Calculated properties

- fcc Cu Σ5(210)[001] STGB (Mn on a host site at the boundary), 0.14 nm² of boundary per Mn atom, tensile test along the boundary normal at T = 0 K, in-plane lattice constants held fixed, 30-site bicrystal, shortest in-plane dimension 3.6 Å, boundary separation 12 Å: GGA-PBEsol (remark: not checked against measurements; usually a few % past an instability) ideal tensile strength (the highest normal stress) 20.5 GPa